First-principles data

transition-state theory on r2SCAN+rVV10 predicts that one Kr atom in porous carbon-doped oxide (SiCOH) with a methyl-to-silicon ratio of 2:3 (Si<sub>27</sub>C<sub>18</sub>O<sub>45</sub>H<sub>54</sub> supercell) (remark: not checked against measurements; the glass is a bond-switching model; uncertain by an order of magnitude or more; a real film may be far more permeable; in some cells what the saddle joins is unconfirmed, or a lower path may be missing, or the top is approximate, as no saddle converged) has a 5-cell median of log₁₀ permeability at 25 °C in the dilute limit, with permeability in mol·m/(m²·s·Pa) of -11.8, a 5-cell median of log₁₀ permeability at 200 °C in the dilute limit, with permeability in mol·m/(m²·s·Pa) of -12.5 and a 5-cell median of log₁₀ permeability at 400 °C in the dilute limit, with permeability in mol·m/(m²·s·Pa) of -12.7.